First-principles data

Calculations on PbSn2Si5 [Cmm2] with r2SCAN meta-GGA yield an E_form of 0.23 eV atom⁻¹.